{"compound": "tetragonal Rh₂WGa", "space_group": "#123", "method": "DFT-r2SCAN", "unscreened Drude plasma frequency ħω_p [eV]": 5.48, "lowest-energy plasmon [eV]": 13.67, "fraction of incident sunlight absorbed by an opaque specimen [%]": 40, "luminous transmittance T_lum for a 10 nm thin film [%]": 16, "width of the hyperbolic region [eV]": 0.00, "avg. Im ε_inter for λ from 800 to 2500 nm": 29}
{"compound": "Ti2Co21B6", "space_group": "Fm-3m", "method": "DFT-r2SCAN", "average volume per atom [A^3/atom]": 10}
{"compound": "trigonal CaLaZn₂Si₂", "space_group": "#164", "method": "DFT-r2SCAN", "interband ε_2 at 3 eV": 13, "interband ε_2 at 5 eV": 8.7}
{"compound": "Ce4MoO10", "space_group": "R-3m", "method": "r2SCAN+U", "effective mass of electrons in the (001) plane [m_e]": 14}